Simulation summary

amorphous phase of In-Ga-Zn-O with 2:1:1 cation stoichiometry, O atom (neighbours Ga at 1.90 Å (which has 3 O), Zn at 2.02 Å (4 O), In at 2.21 Å (6 O), In at 2.22 Å (6 O); 2.51 Å from the defect) at an O vacancy (charge +1; the missing O was bonded to 1 In and 2 Ga; nearest metals Ga at 1.8 Å, In at 2.0 Å, Ga at 2.2 Å, Zn at 3.4 Å and In at 3.6 Å) / r2SCAN (remark: a learned potential made the glass; this form is never the stable one in HSE06) / Ns↑ − Ns↓ in the atom's PAW sphere 0.005 electrons / p contribution to the atom's net spin in its projector augmented-wave (PAW) sphere 0.039 electrons
bare Co(0001) versus amorphous SiO2 with 4.1 OH per nm², initial uptake of bis(cyclopentadienyl)cobalt after the inhibitor acetylacetone (enol) (100 Pa; a layer with a one-molecule gap in each cell wherever it stays), precursor at 10 Pa / transition-state theory on optB88-vdW//r2SCAN+rVV10 (no better than guessing on published processes) (remark: r2SCAN+rVV10 missed its lab check on sticking probabilities; first steps on ideal surfaces, not a film's selectivity; one patch of a glass that a learned potential made; the slab has a lower form; this approach missed its lab check on selectivity; uptake on Co(0001) may be too high) / log10[uptake rate on Co(0001) / uptake rate on SiO2] at 150 °C 7.1 / log10[uptake rate on Co(0001) / uptake rate on SiO2] at 250 °C 5.6 / log10[uptake rate on Co(0001) / uptake rate on SiO2] at 350 °C 4.4